Simulation summary

crystal, case, functional, remark, result
amorphous Si3N4 surface terminated with 4.3 NH2 and 4.3 NH per nm², "etch step (*N)2SiF2 + H2O(g) → (*N)SiF2(OH) + *NH (H2O breaking the Si-N back bond; once the site has reacted with 1 HF; the site also has a dative bond to *NH), at the Si that starts bonded to F at 1.64, F at 1.68, N at 1.86, N at 1.96 and N at 1.97 Å, whose 1.96 Å bond breaks, 1.16 nm² cell", r²SCAN+rVV10, "not checked against measurements; its edge-sharing tetrahedra may be unusually reactive; one patch of a glass that a learned potential made; one site of one small amorphous model; other bonds change too; the surface is metastable, as it has a lower form", reaction energy (from the separated reactants to the product) -1.48 eV
MoO2F2* + H* → MoO2F* + HF* on Mo(110), -, optB88-vdW//rev-vdW-DF2, this method puts whole depositions too far uphill, reaction energy (each species adsorbed separately) 1.46 eV
CH3C(O)2N* dissociation to CH3C(O)O* + N* at the (111) surface of copper, -, RPBE//rev-vdW-DF2, not checked against measurements, reaction energy (each species adsorbed separately) -1.29 eV
NiAl(110) with 1.1 Br per nm² on the terrace, "etch step *NiBr + *Br → NiBr2(g) (the Ni is an adatom, and takes Br from the terrace), periodic surface cell, 0.92 nm² in area", r²SCAN+rVV10, not checked against measurements, "reaction energy (to the adsorbed products, before desorption) 0.10 eV; reaction energy (to the adsorbed product in its lowest form found) -0.16 eV"
the reaction SiBrI2* → SiBrI* + I* on Si-terminated tetragonal WSi2(112), -, r²SCAN+rVV10//rev-vdW-DF2, not checked against measurements, reaction energy (each species adsorbed separately) -0.62 eV
the reaction SiBr2I* → SiBrI* + Br* on Si-terminated C49-TiSi2(021) (axes a < c < b), -, RPBE//rev-vdW-DF2, not checked against measurements; the surface itself rearranges; a bond is so stretched that an adsorbate may be little more than its pieces, reaction energy (each species adsorbed separately) -0.71 eV
bare ruthenium(0001), "reaction Hf(OiPr)4 → C12H27HfO4* + H* (by C-H scission; Hf(OiPr)4 = tetraisopropoxohafnium) at a full inhibitor layer of (dimethylamino)trimethylsilane (bound by SiMe3(NMe2) → SiC5H14N* + ½ H2; 1.9 per nm²), 1.57 nm² of surface per supercell", optB88-vdW//r²SCAN+rVV10, "not checked against measurements; the inhibitors move aside, over an unknown barrier", reaction energy (from the separated reactants to the adsorbed products) -0.72 eV
CH3CH2OH* + Cl* → CH3CH2O* + HCl* on Rh(111), -, r²SCAN+rVV10//rev-vdW-DF2, not checked against measurements; the slab's lower magnetic state isn't used, reaction energy (each species adsorbed separately) 1.39 eV
Ni(CH2CHCH2)(CH2CCH2)* → Ni(CH2CHCH2)* + CH2CCH2* on Ni-terminated δ-Ni2Si(100) (lattice parameters b < a < c), -, r²SCAN+rVV10//rev-vdW-DF2, this method puts whole depositions too far uphill, reaction energy (each species adsorbed separately) -0.07 eV
bare amorphous HfO2, "reaction HfCl4 → HfCl3* + Cl* at a full inhibitor layer of (dimethylamino)trimethylsilane (bound by SiMe3(NMe2) → SiC3H9* + C2H6N*; 0.8 per nm²), 1.19 nm² cell", rev-vdW-DF2//r²SCAN+rVV10, not checked against measurements; one patch of a glass that a learned potential made, reaction energy (from the separated reactants to the adsorbed products) -2.84 eV
the reaction MoH* + H* → Mo* + H2* on Mo/N-terminated β-Mo2N(001), -, optB88-vdW//rev-vdW-DF2, this method puts whole depositions too far uphill, reaction energy (each species adsorbed separately) 0.48 eV
the reaction WOCl2* → WCl2* + O* on W(110), -, optB88-vdW//rev-vdW-DF2, this method puts whole depositions too far uphill, reaction energy (each species adsorbed separately) -0.89 eV